Q: What does Boltzmann equation in the hybrid HSE06 give for wurtzite-derived Mg2SbN3 in Cmc21?
A: The relative coherence contribution to the lattice thermal conductivity at room temperature (BTE, HSE06) is 0.38 %, the κph anisotropy ratio (max/min, 300 K, HSE06-BTE) is 1.27, the lowest directional lattice thermal conductivity at room temperature from the Boltzmann transport equation with HSE06 is 38.06 W m⁻¹ K⁻¹, the mode-averaged relative phonon linewidth ⟨Γ/ω⟩ (HSE06 + BTE, 300 K) is 0.49 % and the Tr(κph)/3 at room temperature at the HSE06 level is 41.7 W m⁻¹ K⁻¹.

Q: What does Boltzmann equation in the hybrid HSE06 give for LiSi2N3 in Cmc21?
A: The relative coherence contribution to the lattice thermal conductivity at room temperature (BTE, HSE06) is 0.57 %, the κph anisotropy ratio (max/min, 300 K, HSE06-BTE) is 1.37, the lowest directional lattice thermal conductivity at room temperature from the Boltzmann transport equation with HSE06 is 50.15 W m⁻¹ K⁻¹, the mode-averaged relative phonon linewidth ⟨Γ/ω⟩ (HSE06 + BTE, 300 K) is 0.39 % and the Tr(κph)/3 at room temperature at the HSE06 level is 61.63 W m⁻¹ K⁻¹.

Q: What does Boltzmann equation in the hybrid HSE06 give for K4Hf5O12 in No. 164?
A: The relative coherence contribution to the lattice thermal conductivity at room temperature (BTE, HSE06) is 11.35 %, the κph anisotropy ratio (max/min, 300 K, HSE06-BTE) is 1.32, the lowest directional lattice thermal conductivity at room temperature from the Boltzmann transport equation with HSE06 is 3.82 W m⁻¹ K⁻¹, the mode-averaged relative phonon linewidth ⟨Γ/ω⟩ (HSE06 + BTE, 300 K) is 2.48 % and the Tr(κph)/3 at room temperature at the HSE06 level is 4.63 W m⁻¹ K⁻¹.

Task: estimate the Boltzmann equation in the hybrid HSE06 result for pyrochlore Ca2Ta2O7.
Answer: relative coherence contribution to the lattice thermal conductivity at room temperature (BTE, HSE06) 20.61 %, κph anisotropy ratio (max/min, 300 K, HSE06-BTE) 1.00, lowest directional lattice thermal conductivity at room temperature from the Boltzmann transport equation with HSE06 3.20 W m⁻¹ K⁻¹, mode-averaged relative phonon linewidth ⟨Γ/ω⟩ (HSE06 + BTE, 300 K) 3.56 % and Tr(κph)/3 at room temperature at the HSE06 level 3.2 W m⁻¹ K⁻¹

Experimentally, MgSiN2 (Pna21) has a thermal conductivity of 21.9 W/(m K) (ceramic).
Task: estimate the Boltzmann equation in the hybrid HSE06 result for orthorhombic MgSiN2 in Pna21.
Answer: relative coherence contribution to the lattice thermal conductivity at room temperature (BTE, HSE06) 0.54 %, κph anisotropy ratio (max/min, 300 K, HSE06-BTE) 1.14, lowest directional lattice thermal conductivity at room temperature from the Boltzmann transport equation with HSE06 53.47 W m⁻¹ K⁻¹, mode-averaged relative phonon linewidth ⟨Γ/ω⟩ (HSE06 + BTE, 300 K) 0.42 % and Tr(κph)/3 at room temperature at the HSE06 level 58.3 W m⁻¹ K⁻¹

Task: estimate the Boltzmann equation in the hybrid HSE06 result for In5SnSb3Te in No. 1.
Answer: relative coherence contribution to the lattice thermal conductivity at room temperature (BTE, HSE06) 1.66 % and mode-averaged relative phonon linewidth ⟨Γ/ω⟩ (HSE06 + BTE, 300 K) 1.22 %

Task: estimate the Boltzmann equation in the hybrid HSE06 result for Li3BiS3 in No. 148.
Answer: relative coherence contribution to the lattice thermal conductivity at room temperature (BTE, HSE06) 17.00 %, maximum-to-minimum directional phonon thermal conductivity ratio at room temperature from HSE06 1.09, HSE06 lattice thermal conductivity along the least conductive direction at room temperature 1.62 W m⁻¹ K⁻¹, HSE06 average phonon linewidth-to-frequency ratio at room temperature 4.4 % and average lattice thermal conductivity at room temperature from the Boltzmann transport equation (HSE06) 1.72 W m⁻¹ K⁻¹

Task: estimate the Boltzmann equation in the hybrid HSE06 result for AgZn2GaSe4 in I-42m.
Answer: relative coherence contribution to the lattice thermal conductivity at room temperature (BTE, HSE06) 2.98 %, κph anisotropy ratio (max/min, 300 K, HSE06-BTE) 1.01, lowest directional lattice thermal conductivity at room temperature from the Boltzmann transport equation with HSE06 3.61 W m⁻¹ K⁻¹, mode-averaged relative phonon linewidth ⟨Γ/ω⟩ (HSE06 + BTE, 300 K) 1.88 % and Tr(κph)/3 at room temperature at the HSE06 level 3.65 W m⁻¹ K⁻¹

Task: estimate the Boltzmann equation in the hybrid HSE06 result for CdNi2TeO6 in R3.
Answer: relative coherence contribution to the lattice thermal conductivity at room temperature (BTE, HSE06) 3.58 % and mode-averaged relative phonon linewidth ⟨Γ/ω⟩ (HSE06 + BTE, 300 K) 1.86 %

Q: What does Boltzmann equation in the hybrid HSE06 give for orthorhombic Ni3(AsO4)2?
A: The relative coherence contribution to the lattice thermal conductivity at room temperature (BTE, HSE06) is 3.48 % and the HSE06 average phonon linewidth-to-frequency ratio at room temperature is 1.4 %.

Task: estimate the Boltzmann equation in the hybrid HSE06 result for ordered Mg0.5Zn0.5Se0.5S0.5 in No. 156.
Answer: relative coherence contribution to the lattice thermal conductivity at room temperature (BTE, HSE06) 0.00 %, κph anisotropy ratio (max/min, 300 K, HSE06-BTE) 1.39, HSE06 lattice thermal conductivity along the least conductive direction at room temperature 13.2 W m⁻¹ K⁻¹, mode-averaged relative phonon linewidth ⟨Γ/ω⟩ (HSE06 + BTE, 300 K) 1.00 % and average lattice thermal conductivity at room temperature from the Boltzmann transport equation (HSE06) 16.60 W m⁻¹ K⁻¹

Task: estimate the Boltzmann equation in the hybrid HSE06 result for Ba3Ca2Si2N6 in No. 15.
Answer: relative coherence contribution to the lattice thermal conductivity at room temperature (BTE, HSE06) 11.90 %, κph anisotropy ratio (max/min, 300 K, HSE06-BTE) 1.20, lowest directional lattice thermal conductivity at room temperature from the Boltzmann transport equation with HSE06 2.30 W m⁻¹ K⁻¹, mode-averaged relative phonon linewidth ⟨Γ/ω⟩ (HSE06 + BTE, 300 K) 1.76 % and Tr(κph)/3 at room temperature at the HSE06 level 2.51 W m⁻¹ K⁻¹

Q: What does Boltzmann equation in the hybrid HSE06 give for La3NS3 in No. 62?
A: The relative coherence contribution to the lattice thermal conductivity at room temperature (BTE, HSE06) is 9.00 %, the κph anisotropy ratio (max/min, 300 K, HSE06-BTE) is 2.60, the lowest directional lattice thermal conductivity at room temperature from the Boltzmann transport equation with HSE06 is 1.33 W m⁻¹ K⁻¹, the mode-averaged relative phonon linewidth ⟨Γ/ω⟩ (HSE06 + BTE, 300 K) is 2.00 % and the Tr(κph)/3 at room temperature at the HSE06 level is 2 W m⁻¹ K⁻¹.

Q: What does Boltzmann equation in the hybrid HSE06 give for ZnGa2GeN4 in I-42m?
A: The relative coherence contribution to the lattice thermal conductivity at room temperature (BTE, HSE06) is 0.21 %, the κph anisotropy ratio (max/min, 300 K, HSE06-BTE) is 1.04, the lowest directional lattice thermal conductivity at room temperature from the Boltzmann transport equation with HSE06 is 86.50 W m⁻¹ K⁻¹, the mode-averaged relative phonon linewidth ⟨Γ/ω⟩ (HSE06 + BTE, 300 K) is 0.39 % and the Tr(κph)/3 at room temperature at the HSE06 level is 87.6 W m⁻¹ K⁻¹.

Q: What does Boltzmann equation in the hybrid HSE06 give for CaFe2O4-type BaHo2O4?
A: The relative coherence contribution to the lattice thermal conductivity at room temperature (BTE, HSE06) is 6.96 %, the κph anisotropy ratio (max/min, 300 K, HSE06-BTE) is 2.43, the lowest directional lattice thermal conductivity at room temperature from the Boltzmann transport equation with HSE06 is 3.71 W m⁻¹ K⁻¹, the mode-averaged relative phonon linewidth ⟨Γ/ω⟩ (HSE06 + BTE, 300 K) is 2.38 % and the Tr(κph)/3 at room temperature at the HSE06 level is 5.65 W m⁻¹ K⁻¹.

Q: What does Boltzmann equation in the hybrid HSE06 give for BaSrTa2O7 in No. 71?
A: The relative coherence contribution to the lattice thermal conductivity at room temperature (BTE, HSE06) is 14.09 %, the κph anisotropy ratio (max/min, 300 K, HSE06-BTE) is 3.15, the lowest directional lattice thermal conductivity at room temperature from the Boltzmann transport equation with HSE06 is 1.80 W m⁻¹ K⁻¹, the mode-averaged relative phonon linewidth ⟨Γ/ω⟩ (HSE06 + BTE, 300 K) is 2.69 % and the Tr(κph)/3 at room temperature at the HSE06 level is 4.01 W m⁻¹ K⁻¹.

Task: estimate the Boltzmann equation in the hybrid HSE06 result for Sr3UO6 in No. 14.
Answer: relative coherence contribution to the lattice thermal conductivity at room temperature (BTE, HSE06) 31.82 %, κph anisotropy ratio (max/min, 300 K, HSE06-BTE) 1.04, lowest directional lattice thermal conductivity at room temperature from the Boltzmann transport equation with HSE06 1.49 W m⁻¹ K⁻¹, HSE06 average phonon linewidth-to-frequency ratio at room temperature 6.2 % and Tr(κph)/3 at room temperature at the HSE06 level 1.52 W m⁻¹ K⁻¹

Task: estimate the Boltzmann equation in the hybrid HSE06 result for LiCaSb in No. 62.
Answer: relative coherence contribution to the lattice thermal conductivity at room temperature (BTE, HSE06) 3.00 %, κph anisotropy ratio (max/min, 300 K, HSE06-BTE) 1.53, lowest directional lattice thermal conductivity at room temperature from the Boltzmann transport equation with HSE06 2.77 W m⁻¹ K⁻¹, mode-averaged relative phonon linewidth ⟨Γ/ω⟩ (HSE06 + BTE, 300 K) 1.80 % and Tr(κph)/3 at room temperature at the HSE06 level 3.69 W m⁻¹ K⁻¹

Q: What does Boltzmann equation in the hybrid HSE06 give for wolframite-type MnMoO4 in No. 13?
A: The relative coherence contribution to the lattice thermal conductivity at room temperature (BTE, HSE06) is 13.19 % and the mode-averaged relative phonon linewidth ⟨Γ/ω⟩ (HSE06 + BTE, 300 K) is 3.41 %.

Q: What does Boltzmann equation in the hybrid HSE06 give for BiMg2InN4 in Pmn21?
A: The relative coherence contribution to the lattice thermal conductivity at room temperature (BTE, HSE06) is 0.26 %, the κph anisotropy ratio (max/min, 300 K, HSE06-BTE) is 1.69, the lowest directional lattice thermal conductivity at room temperature from the Boltzmann transport equation with HSE06 is 34.71 W m⁻¹ K⁻¹, the HSE06 average phonon linewidth-to-frequency ratio at room temperature is 0.4 % and the average lattice thermal conductivity at room temperature from the Boltzmann transport equation (HSE06) is 44.93 W m⁻¹ K⁻¹.

Task: estimate the Boltzmann equation in the hybrid HSE06 result for CuV2O6 in P-1.
Answer: relative coherence contribution to the lattice thermal conductivity at room temperature (BTE, HSE06) 9.13 % and mode-averaged relative phonon linewidth ⟨Γ/ω⟩ (HSE06 + BTE, 300 K) 3.00 %

Task: estimate the Boltzmann equation in the hybrid HSE06 result for Ni2V4O9 in No. 9.
Answer: relative coherence contribution to the lattice thermal conductivity at room temperature (BTE, HSE06) 8.16 % and mode-averaged relative phonon linewidth ⟨Γ/ω⟩ (HSE06 + BTE, 300 K) 1.63 %

Task: estimate the Boltzmann equation in the hybrid HSE06 result for LuAuO2 in No. 166.
Answer: relative coherence contribution to the lattice thermal conductivity at room temperature (BTE, HSE06) 0.57 %, maximum-to-minimum directional phonon thermal conductivity ratio at room temperature from HSE06 1.48, HSE06 lattice thermal conductivity along the least conductive direction at room temperature 13.58 W m⁻¹ K⁻¹, HSE06 average phonon linewidth-to-frequency ratio at room temperature 1.4 % and average lattice thermal conductivity at room temperature from the Boltzmann transport equation (HSE06) 15.77 W m⁻¹ K⁻¹

Q: What does Boltzmann equation in the hybrid HSE06 give for BaMgO2 in No. 152?
A: The relative coherence contribution to the lattice thermal conductivity at room temperature (BTE, HSE06) is 10.64 %, the κph anisotropy ratio (max/min, 300 K, HSE06-BTE) is 1.03, the HSE06 lattice thermal conductivity along the least conductive direction at room temperature is 3.91 W m⁻¹ K⁻¹, the mode-averaged relative phonon linewidth ⟨Γ/ω⟩ (HSE06 + BTE, 300 K) is 2.55 % and the average lattice thermal conductivity at room temperature from the Boltzmann transport equation (HSE06) is 3.95 W m⁻¹ K⁻¹.

Task: estimate the Boltzmann equation in the hybrid HSE06 result for BiAl(BO3)2 in C2.
Answer: relative coherence contribution to the lattice thermal conductivity at room temperature (BTE, HSE06) 10.36 %, κph anisotropy ratio (max/min, 300 K, HSE06-BTE) 3.32, lowest directional lattice thermal conductivity at room temperature from the Boltzmann transport equation with HSE06 1.18 W m⁻¹ K⁻¹, HSE06 average phonon linewidth-to-frequency ratio at room temperature 4.4 % and average lattice thermal conductivity at room temperature from the Boltzmann transport equation (HSE06) 2.17 W m⁻¹ K⁻¹

Task: estimate the Boltzmann equation in the hybrid HSE06 result for Ac2Be2O5 in No. 15.
Answer: relative coherence contribution to the lattice thermal conductivity at room temperature (BTE, HSE06) 19.64 %, κph anisotropy ratio (max/min, 300 K, HSE06-BTE) 1.18, HSE06 lattice thermal conductivity along the least conductive direction at room temperature 2.47 W m⁻¹ K⁻¹, mode-averaged relative phonon linewidth ⟨Γ/ω⟩ (HSE06 + BTE, 300 K) 3.18 % and average lattice thermal conductivity at room temperature from the Boltzmann transport equation (HSE06) 2.69 W m⁻¹ K⁻¹

Task: estimate the Boltzmann equation in the hybrid HSE06 result for Mg2GaSbN4 in No. 31.
Answer: relative coherence contribution to the lattice thermal conductivity at room temperature (BTE, HSE06) 0.32 %, κph anisotropy ratio (max/min, 300 K, HSE06-BTE) 1.55, lowest directional lattice thermal conductivity at room temperature from the Boltzmann transport equation with HSE06 49.92 W m⁻¹ K⁻¹, HSE06 average phonon linewidth-to-frequency ratio at room temperature 0.4 % and Tr(κph)/3 at room temperature at the HSE06 level 63.73 W m⁻¹ K⁻¹

Q: What does Boltzmann equation in the hybrid HSE06 give for SrNb2O6 in No. 60?
A: The relative coherence contribution to the lattice thermal conductivity at room temperature (BTE, HSE06) is 15.17 %, the κph anisotropy ratio (max/min, 300 K, HSE06-BTE) is 2.21, the HSE06 lattice thermal conductivity along the least conductive direction at room temperature is 2.17 W m⁻¹ K⁻¹, the mode-averaged relative phonon linewidth ⟨Γ/ω⟩ (HSE06 + BTE, 300 K) is 2.34 % and the average lattice thermal conductivity at room temperature from the Boltzmann transport equation (HSE06) is 3.24 W m⁻¹ K⁻¹.

Task: estimate the Boltzmann equation in the hybrid HSE06 result for NaGeBO4 in No. 82.
Answer: relative coherence contribution to the lattice thermal conductivity at room temperature (BTE, HSE06) 2.49 %, κph anisotropy ratio (max/min, 300 K, HSE06-BTE) 1.43, lowest directional lattice thermal conductivity at room temperature from the Boltzmann transport equation with HSE06 7.21 W m⁻¹ K⁻¹, mode-averaged relative phonon linewidth ⟨Γ/ω⟩ (HSE06 + BTE, 300 K) 2.06 % and Tr(κph)/3 at room temperature at the HSE06 level 9.3 W m⁻¹ K⁻¹

Task: estimate the Boltzmann equation in the hybrid HSE06 result for BaLa2ZnO5 in No. 140.
Answer: relative coherence contribution to the lattice thermal conductivity at room temperature (BTE, HSE06) 24.08 %, κph anisotropy ratio (max/min, 300 K, HSE06-BTE) 1.12, lowest directional lattice thermal conductivity at room temperature from the Boltzmann transport equation with HSE06 2.00 W m⁻¹ K⁻¹, mode-averaged relative phonon linewidth ⟨Γ/ω⟩ (HSE06 + BTE, 300 K) 4.31 % and Tr(κph)/3 at room temperature at the HSE06 level 2.08 W m⁻¹ K⁻¹

Q: What does Boltzmann equation in the hybrid HSE06 give for GdCuO2 in No. 166?
A: The relative coherence contribution to the lattice thermal conductivity at room temperature (BTE, HSE06) is 0.54 % and the mode-averaged relative phonon linewidth ⟨Γ/ω⟩ (HSE06 + BTE, 300 K) is 2.18 %.

Q: What does Boltzmann equation in the hybrid HSE06 give for Ag2ZnSiO4 in No. 7?
A: The relative coherence contribution to the lattice thermal conductivity at room temperature (BTE, HSE06) is 28.92 %, the κph anisotropy ratio (max/min, 300 K, HSE06-BTE) is 1.20, the lowest directional lattice thermal conductivity at room temperature from the Boltzmann transport equation with HSE06 is 0.88 W m⁻¹ K⁻¹, the HSE06 average phonon linewidth-to-frequency ratio at room temperature is 7.0 % and the average lattice thermal conductivity at room temperature from the Boltzmann transport equation (HSE06) is 0.98 W m⁻¹ K⁻¹.